Within r²SCAN molecular dynamics, one impact of a neutral 25 eV He atom on W(100) without adsorbates (incident along the normal, on a line that passes 1.18 Å from W at the top and 1.37 Å from W 1.5 Å below the top, slab at 0 K) (remark: one trajectory, not a mean) is found to have a maximum He penetration depth (measured from the highest target atom, negative above it) of 2.07 Å, a closest approach d_min of the incident particle to any W atom of 1.06 Å and a highest single-atom tungsten recoil energy in the target of 1.55 eV.